Task: estimate the ωB97M-V//ωB97X-D3(BJ) result for the gas-phase reaction Nb(NH2)2F3 + NH3 → Nb(NH2)3F2 + HF (remark: this method missed its lab check on transition metals' reaction enthalpies).
Answer: 298 K reaction enthalpy 88.2 kJ/mol, free enthalpy of reaction Δ_rG at 100 °C and 1 bar 92.0 kJ/mol, free enthalpy of reaction Δ_rG at 200 °C and 1 bar 92.7 kJ/mol, free enthalpy of reaction Δ_rG at 300 °C and 1 bar 93.2 kJ/mol and free enthalpy of reaction Δ_rG at 400 °C and 1 bar 93.5 kJ/mol